Mg3In in R-3m, r2SCAN structure
functional: HSE06 + Boltzmann transport with a constant mean free path
remark: not checked against measurements
orbital MR (B ⊥ I, Bλ = 100 T nm, three-axis average): 7.1 %
orbital MR (B ⊥ I, Bλ = 1000 T nm, three-axis average): 110 %
ordinary (orbital) longitudinal magnetoresistance averaged over three axes at a field–mean-free-path product of 100 T nm: 4.0 %
ordinary (orbital) longitudinal magnetoresistance averaged over three axes at a field–mean-free-path product of 1000 T nm: 47 %

VIr3 in Pm-3m, r2SCAN structure
functional: LAK + Boltzmann transport with a constant mean free path
remark: not checked against measurements
orbital MR (B ⊥ I, Bλ = 100 T nm, three-axis average): 0.57 %
orbital MR (B ⊥ I, Bλ = 1000 T nm, three-axis average): 26 %
ordinary (orbital) longitudinal magnetoresistance averaged over three axes at a field–mean-free-path product of 100 T nm: 0.089 %
ordinary (orbital) longitudinal magnetoresistance averaged over three axes at a field–mean-free-path product of 1000 T nm: 2.4 %

CsCl-type PdSc, geometry optimized at the r²SCAN level
functional: HSE06 + Boltzmann transport with a constant mean free path
remark: not checked against measurements
orbital MR (B ⊥ I, Bλ = 100 T nm, three-axis average): 0.46 %
orbital MR (B ⊥ I, Bλ = 1000 T nm, three-axis average): 14 %
ordinary (orbital) longitudinal magnetoresistance averaged over three axes at a field–mean-free-path product of 100 T nm: 0.30 %
ordinary (orbital) longitudinal magnetoresistance averaged over three axes at a field–mean-free-path product of 1000 T nm: 8.6 %

SrPd2Si2 in I4/mmm, r2SCAN structure
functional: PBEsol + Boltzmann transport with a constant mean free path
remark: not checked against measurements
orbital MR (B ⊥ I, Bλ = 100 T nm, three-axis average): 1.3 %
orbital MR (B ⊥ I, Bλ = 1000 T nm, three-axis average): 34 %
ordinary (orbital) longitudinal magnetoresistance averaged over three axes at a field–mean-free-path product of 100 T nm: 0.75 %
ordinary (orbital) longitudinal magnetoresistance averaged over three axes at a field–mean-free-path product of 1000 T nm: 17 %

β-La, geometry optimized at the r²SCAN level
functional: HSE06 + Boltzmann transport with a constant mean free path
remark: not checked against measurements; the structure isn't fully relaxed; the lattice has imaginary phonons at 295 K in one or more functionals
orbital MR (B ⊥ I, Bλ = 100 T nm, three-axis average): 1.1 %
orbital MR (B ⊥ I, Bλ = 1000 T nm, three-axis average): 34 %
ordinary (orbital) longitudinal magnetoresistance averaged over three axes at a field–mean-free-path product of 100 T nm: 0.72 %
ordinary (orbital) longitudinal magnetoresistance averaged over three axes at a field–mean-free-path product of 1000 T nm: 17 %

vulcanite CuTe, r2SCAN-optimized geometry with lattice parameters a < b < c
functional: r2SCAN + Boltzmann transport with a constant mean free path
remark: not checked against measurements; without dispersion, so weakly bound layers or chains may lie too far apart; the lattice has imaginary phonons at 295 K in one or more functionals
orbital MR (B ⊥ I, Bλ = 100 T nm, three-axis average): 1.1 %
orbital MR (B ⊥ I, Bλ = 1000 T nm, three-axis average): 34 %
ordinary (orbital) longitudinal magnetoresistance averaged over three axes at a field–mean-free-path product of 100 T nm: 0.96 %
ordinary (orbital) longitudinal magnetoresistance averaged over three axes at a field–mean-free-path product of 1000 T nm: 19 %

SrNi3Ge2 in P63/mmc, r2SCAN structure
functional: r2SCAN + SOC + Boltzmann transport with a constant mean free path
remark: not checked against measurements
orbital MR (B ⊥ I, Bλ = 100 T nm, three-axis average): 2.5 %
orbital MR (B ⊥ I, Bλ = 1000 T nm, three-axis average): 59 %
ordinary (orbital) longitudinal magnetoresistance averaged over three axes at a field–mean-free-path product of 100 T nm: 1.0 %
ordinary (orbital) longitudinal magnetoresistance averaged over three axes at a field–mean-free-path product of 1000 T nm: 8.8 %

Ni2ZrSi2 in I4/mmm, geometry optimized at the r²SCAN level
functional: HSE06 + Boltzmann transport with a constant mean free path
remark: not checked against measurements
orbital MR (B ⊥ I, Bλ = 100 T nm, three-axis average): 0.67 %
orbital MR (B ⊥ I, Bλ = 1000 T nm, three-axis average): 23 %
ordinary (orbital) longitudinal magnetoresistance averaged over three axes at a field–mean-free-path product of 100 T nm: 0.29 %
ordinary (orbital) longitudinal magnetoresistance averaged over three axes at a field–mean-free-path product of 1000 T nm: 15 %